DFT results

crystal, symmetry, system, method, remark, result
tetragonal FePt6Cu, P4/mmm, "substitutional Zn on the Cu site, on 1 of 4 sublattice sites", r²SCAN, doubtful: it includes the strain energy of another functional's geometry, substitutional energy -0.9 eV
monoclinic Ag2NiAlTe4, C2, -, PBEsol, -, V/N 28 A^3/atom
tetragonal RuRh2Pd, P4/mmm, "substitutional Au on the Ru site, on 1 of 8 sublattice sites", HSE06, -, average DOS within approximately ±0.4 eV of the Fermi level 0.861 states/eV per atom
tetragonal PdAl5, I4/mcm, "neutral Al vacancy defect (10-fold site), supercell size: 48 atoms", PBEsol, -, average DOS within approximately ±0.4 eV of the Fermi level 0.310 states/eV per atom